At the HSE06 level, Na on the Ga site (Na_Ga) in monoclinic Ga2O3 (charge state -2, on the octahedral gallium site) shows an interatomic distance r between Na and its 5th–6th closest O atoms of 2.28 Å and a k_stretch(Na–O) for the 5th–6th nearest O of 1.6 eV/Å².